DFT results

[r²SCAN] hexagonal PrPdAl (space group P-62m, hexagonal): width of hyperbolic range = 0.00 eV, mean interband ε2 from 800 to 2500 nm = 41
[r2SCAN shifted to the HSE06 gap] tetragonal BiAuF6 (space group P41212, tetragonal): onset of direct absorption at 1 per μm = 3.04 eV, calculated onset above band gap = 0.07 eV, onset of direct absorption at 10 per μm = 5.54 eV, direct absorption at 589 nm = 0.00 per μm, efficiency of an ideal solar cell 0.5 μm thick by direct absorption = 4.0 %
[r²SCAN] monoclinic Nb2V2Mo3 (space group C2/m, monoclinic): unscreened plasma energy of free electrons = 5.76 eV, least unscreened plasma energy over polarisations = 4.94 eV, lowest plasmon = 10.97 eV, plasmonic quality −ε1/ε2 at 633 nm = 0.16, sunlight absorbed by an opaque piece = 32 %, daylight through a 10 nm film = 15 %
[r²SCAN] NiAs-type MoN (space group P63/mmc, hexagonal): elastic constant (C11) = 606 GPa, elastic constant (C12) = 213 GPa, elastic constant (C13) = 237 GPa, elastic constant (C33) = 802 GPa, elastic constant (C44) = 280 GPa
[HSE06] triclinic C17H15N2O3P (space group P-1, triclinic): calculated band gap = 4.33 eV
[r²SCAN] orthorhombic Ni3Ir (space group Pmm2, orthorhombic): reflectance (450 nm) = 68 %, reflectance (550 nm) = 69 %, reflectance (633 nm) = 70 %, reflectance (650 nm) = 70 %
[r²SCAN] monoclinic Pt6Cu5P (space group C2/m, monoclinic): interband ε2 (0.5 eV) = 54, interband ε2 (0.75 eV) = 38, interband ε2 (1 eV) = 31, interband ε2 (1.25 eV) = 27, interband ε2 (1.5 eV) = 25, interband ε2 (2 eV) = 23
[r²SCAN] tetragonal Mg2Pd8P (space group P4/mmm, tetragonal): resistivity times mean free path along worst axis = 14.4 ×10⁻¹⁶ Ω m²
[r²SCAN] La10MgGa9O30 (space group P-1): field gradient Vzz (Mg) = 0.37 ×10²¹ V/m², field gradient's asymmetry (Mg) = 0.11, quadrupole coupling size (Mg) = 1.76 MHz, highest NQR line (Mg) = 0.526 MHz
[r²SCAN] tetragonal TaIr3Ga2 (space group P4/mmm, tetragonal), 193Ir Mössbauer spectrum: mean isomer shift against Ir metal = -0.32 mm/s
[r2SCAN+U+rVV10] orthorhombic LiMnIn2Cl5 (space group Cmc21, orthorhombic): band centre from the valence band top (filled shells, Cl 3p) = -3.34 eV
[r²SCAN] orthorhombic Ca4Cu5O10 (space group Cmme, orthorhombic): electron effective mass = 2.40 electron masses
[r²SCAN] monoclinic CuVTe2 (space group P21/m, monoclinic): resistivity times mean free path along worst axis = 262 ×10⁻¹⁶ Ω m², spin polarisation of current = 34 %
[r2SCAN+rVV10 shifted to the HSE06 gap] orthorhombic BaAl2Se2S2 (space group Cccm, orthorhombic): refractive index at 589 nm (along a) = 2.24, refractive index at 589 nm (along b) = 2.15, refractive index at 589 nm (along c) = 2.21
[HSE06] monoclinic CuZn2AsO6 (space group C2/c, monoclinic): calculated least direct gap = 2.44 eV, calculated band gap with spin-orbit coupling = 2.35 eV
[r2SCAN+rVV10] C16H17N (space group P21): electron density of states mass = 2.3 m_e, effective density of conduction states at 300 K = 9e+19 per cm³, distance to the next conduction band = 0.19 eV, hole mass = 7.4 m_e, hole density of states mass = 9.0 m_e, effective density of valence states at 300 K = 6.7e+20 per cm³